[HSE] LaCuW2O8 in P-1: calculated least direct gap = 2.73 eV, calculated band gap with spin-orbit coupling = 2.65 eV, calculated least direct gap with spin-orbit coupling = 2.68 eV
[r²SCAN] BaIr3Sn2 in P6/mmm: states at the Fermi level per eV per atom of its element (Ba 5d) = 0.15, states at the Fermi level per eV per atom of its element (Ir 5d) = 0.37, states at the Fermi level per eV per atom of its element (Sn 5s) = 0.019, states at the Fermi level per eV per atom of its element (Sn 5p) = 0.20
[r²SCAN] type-IV clathrate Si: r2SCAN gap without the coupling = 1.21 eV [experimental value: Si (diamond structure, Fd-3m): band gap = 1.12 eV]
[r²SCAN] Sc3Zr3FeSb2 in P-62m: nearest neighbours (Zr–Fe) = 2.65 Å, nearest neighbours (Zr–Sb) = 3.03 Å, nearest neighbours (Sc–Sb) = 3.05 Å
[r2SCAN+rVV10] C13HF9N2 in P-1: electron mass (along a) = 12 m_e
[r²SCAN] NpCuSe2 in P21/c: electron mass (along [101]) = 0.30 m_e, electron mass (along b) = 0.36 m_e, electron mass (at 5° from [10−1]) = 1.2 m_e
[r²SCAN] InNi2Ca in Pmma: absorption of a small sphere in water (400 to 700 nm) = 22 μm²/μm³, absorption of a small sphere in water (700 to 1350 nm) = 5.7 μm²/μm³
[r²SCAN] Ir3Cr in Pm-3m: states at the Fermi level = 0.70 per eV per atom
[r²SCAN] SrNbSi2O7 in C2: Curie temperature = 8.7 K, mean field temperature = 12 K, Curie Weiss temperature = 12 K, magnon bandwidth = 12 meV, spin wave stiffness = 28 meV Å², exchange stiffness = 0.08 pJ/m
[r2SCAN+rVV10] C16H14Cl2N2 in P-1: energy above hull = 283 meV/atom, cohesive energy = 4.97 eV/atom, density = 1.52 g/cm³
[r2SCAN+rVV10] Tl3Sm2ErSe6 in C2/m: mean electron effective mass = 0.78 electron masses
[r²SCAN] Sc3BBi in Cmmm: field gradient Vzz (B) = -0.07 ×10²¹ V/m², field gradient's asymmetry (B) = 0.27, quadrupole coupling size (B) = 0.070 MHz, highest NQR line (B) = 0.035 MHz, field gradient Vzz (Bi) = 3.86 ×10²¹ V/m², field gradient's asymmetry (Bi) = 0.49
[r²SCAN] CeTh3S8 in I4/mmm: formation energy = -2.24 eV per atom
[r²SCAN] PtRhFeV in Pmmm: site moments (V) = -1.66 μB, site moments (Fe) = 3.14 μB, site moments (Rh) = 0.42 μB, site moments (Pt) = 0.18 μB
[r2SCAN+rVV10 shifted to the HSE06 gap] C20H28NiS6 in P-1: refractive index at long wavelengths = 2.50, electronic permittivity = 6.24, refractive index at 589 nm = 1.73, birefringence at long wavelengths = 1.580, birefringence at 589 nm = 0.556, onset of direct absorption at 1 per μm = 0.83 eV
[r²SCAN] Sc2N in P63mc: plasma frequency = 2.28 eV, rms Fermi velocity = 3.00 ×10⁵ m/s, resistivity times mean free path = 29.1 ×10⁻¹⁶ Ω m², lowest plasma frequency = 0.39 eV, highest plasma frequency = 2.78 eV, resistivity times mean free path along best axis = 19.6 ×10⁻¹⁶ Ω m²